We ran MACE-MPA-0 (machine-learned potential) on a MoTaAs2(10-10) slab in P-3m1, no. 164 (5.7 Å thick) and found that its γ_surf is 1.11 J/m2.

When a neutral Cd vacancy defect in CdYb2S4 in I41/amd, no. 141 (pure-element reservoirs, 28-atom supercell) is calculated with DFT-PBEsol, the energy of formation is 3.55 eV.

When a (10-10) film of Rb2NaRhBr6 (about 13 Å thick (on the ordered crystal's own axes), with K for the outermost Rb) is calculated with DFT-r2SCAN, the E_vac − E_CBM is 3.89 eV.

We ran SevenNet-0+D3(BJ) (machine-learned potential) on a 2D form of kermesite (Sb2OS2) (1L) (remark: doubtful) and found that its cleaving energy is 0.46 J/m2.

When the (010) surface of InAl3P3As in Cm (7.9 Å film) is calculated with DFT-PBEsol, the E_vac − E_VBM is 5.57 eV.

We ran DFT-PBEsol on a neutral Ti vacancy in Ti2W in P-3m1 (27-atom cell, Ti-rich) and found that its energy of formation is 2.87 eV.

When a neutral Mo-on-Mg antisite in MgZr2Mo in P4/mmm (32-atom cell, from the pure elements) is calculated with r2SCAN+SOC (remark: doubtful: it includes the strain energy of another functional's geometry), the energy of formation is 0.72 eV.

When the (10-10) surface of ScGaAl2O6 in P-3m1 (10.9 Å film) is calculated with DFT (LDA), the E_vac − E_VBM is 6.35 eV.

When PdRh4V5 in P4/mmm, no. 123 is calculated with DFT-HSE06, the enthalpy of formation is -0.42 eV atom⁻¹.

We ran DFT-HSE06 on Ti3VO6 in R3 (remark: doubtful) and found that its net spin moment is 0.10 μB/atom.

When the (110) surface of Nb2MoCo in P4/mmm (4.5 Å film) is calculated with SevenNet-l3i5 (machine-learned potential), the γ_surf is 1.76 J/m2.

We ran PBEsol+D3(BJ) on a 2D form of HgNO3I in Pnma, no. 62 (1L) and found that its E_vac − E_CBM is 4.12 eV.